| compound | symmetry | system | theory | remark | result |
|---|---|---|---|---|---|
| Σ5 (790)/(11 -3 0)[001] asymmetric tilt grain boundary in bcc W | - | - | DFT-PBEsol | not checked against measurements | work of separation 5.21 J/m² |
| gas-phase dissociative ionization e⁻ + MoOCl(NMe2) → MoO(NMe2) + Cl⁺ + 2 e⁻ | - | - | CCSD(T)//ωB97X-D3(BJ) | not checked against measurements; some of this molecule's thresholds have a large triples correction; a ground state's spin is unsure | Eth (thermochemical, 0 K) 17.32 eV |
| amorphous oxide with a metal composition of In:Ga:Zn = 2:1:1 | - | O atom (bonded to 4 In; 3.02 Å from the defect) at an O vacancy holding one H (charge +1; as H on metal; the missing O was bonded to 1 In, 1 Ga and 1 Zn; nearest metals Zn at 1.7 Å, In at 2.1 Å, Ga at 2.5 Å, Ga at 3.0 Å and Zn at 3.6 Å) | HSE06 on r2SCAN geometries | such values missed their lab check; a learned potential made the glass; includes a lasting rearrangement of the glass | ¹⁷O C_Q -1.61 MHz |
| elementary step Ta(CH₃O)₂(NH₃)* → Ta(CH₃OH)(CH₃O)(NH₂)* on the N termination of ε-TaN(101̄1) | - | - | RPBE//rev-vdW-DF2 | - | forward activation barrier from the adsorbed reactant 1.24 eV |
| gaseous Al(EtCp)Me2 | - | name: (ethylcyclopentadienyl)dimethylaluminium | binary-encounter-Bethe (BEB) theory on Hartree-Fock orbitals with an ωB97M-V threshold | not checked against measurements | rate coefficient for ionization by electron impact (Maxwell–Boltzmann distribution, k_BT_e = 2 eV) 8.8e-16 m³/s; rate coefficient for ionization by electron impact (Maxwell–Boltzmann distribution, k_BT_e = 3 eV) 5.9e-15 m³/s; rate coefficient for ionization by electron impact (Maxwell–Boltzmann distribution, k_BT_e = 5 eV) 3.5e-14 m³/s; rate coefficient for ionization by electron impact (Maxwell–Boltzmann distribution, k_BT_e = 10 eV) 1.7e-13 m³/s |
| gaseous ScH(NHMe)2 | - | name: hydridobis(methylamido)scandium | ωB97M-V//ωB97X-D3(BJ) | not checked against measurements | vertical IP 8.57 eV; AIE (cation rearranges) 6.56 eV; adiabatic electron affinity (AEA) 0.15 eV; anion VDE 0.46 eV |
| amorphous oxide with a metal composition of In:Ga:Zn = 2:2:1 | - | O atom (bonded to 2 In, 1 Ga and 1 Zn; 3.88 Å from the defect) at interstitial H (charge +1; as a hydroxyl; nearest metals Ga at 2.3 Å, Ga at 2.5 Å, Ga at 2.6 Å, In at 2.7 Å and In at 3.5 Å) | DFT (r2SCAN) | such values missed their lab check; a learned potential made the glass; includes a lasting rearrangement of the glass | ¹⁷O C_Q -2.81 MHz; EFG asymmetry parameter η 0.49 |
| a-InZnO (In:Zn = 1:3) | - | In atom (bonded to 6 O; 3.99 Å from the defect) at an O vacancy holding one H (charge +1; as H on metal; the missing O was bonded to 1 In and 3 Zn; nearest metals Zn at 2.0 Å, Zn at 2.0 Å, In at 2.4 Å, Zn at 2.4 Å and Zn at 3.2 Å) | HSE06 on r2SCAN geometries | such values missed their lab check, which had only other elements; a learned potential made the glass | ¹¹⁵In nuclear quadrupole coupling constant (C_Q) 119 MHz |
| the reaction SiH3N(CH3)2* → N(CH3)2* + SiH3* on ScSi(010) | - | - | non-spin-polarized r2SCAN+rVV10//rev-vdW-DF2 in VASP | the same calculation in rev-vdW-DF2 missed its lab check; these minima needn't be the lowest | intrinsic forward barrier from the minimum immediately before the transition state 0.215 eV; barrier of the reverse reaction from the nearest minimum on the product side of the transition state 0.406 eV |
| baddeleyite-type hafnium oxide | - | Co interstitial, total magnetic moment 0 μB for q = -1 and 1 μB for q = -2 | DFT (r2SCAN) | one charge is never the lowest (negative U); one charge would lose its carrier to a band; this method missed its lab check | trap level Et − Ev (-1/-2) 5.02 eV; trap depth Ec − Et (-1/-2) -0.44 eV |
| wz-GaN with a cation-site Gd concentration of 8.33% | - | (0001) growth plane, -3% biaxial strain, disorder represented by a single quasi-random Ga₄₄Gd₄N₄₈ supercell | r2SCAN+rVV10 | - | theoretical density 6.660 g/cm^3; effective polar phonon frequency for E ⊥ c 563 cm^-1; effective polar phonon frequency for E ∥ c 534 cm^-1 |
| quartz (silica) | P3₂21 | complex of B on the Si site and C on the O site, most stable configuration of each charge state | DD-r2SCAN | not checked against measurements | minimum eigenvalue of the elastic dipole tensor P(q = +1), electron chemical potential at the VBM (positive for a defect that expands the host) -17.7 eV; elastic dipole P_mid (intermediate eigenvalue, positive for outward expansion of the crystal), charge +1, EF = VBM -1.9 eV; largest elastic dipole eigenvalue at charge +1, Fermi energy at the valence-band maximum (positive if the lattice expands) 9.0 eV |